Simulation summary

## ordered Ge<sub>0.5</sub>Si<sub>0.5</sub>O<sub>2</sub> (I4<sub>1</sub>md, no. 109), +2.25% strain applied along the [001] axis
PBE0@PBE results
computed VBM–CBM gap: 5.5 eV

## AlAs<sub>2</sub>In<sub>2</sub>Sb (Imm2, no. 44), -1% strain applied along the [001] axis
PBE+D3 results
volume per atom: 29 Å^3/atom

## ScInN2 (P4/mmm)
DFT (PBEsol) results
ΔE<sub>f</sub>: -0.9 eV atom⁻¹

## ordered AlP<sub>0.25</sub>As<sub>0.75</sub> (Cm, no. 8)
PW91 results
bulk elastic modulus: 72 GPa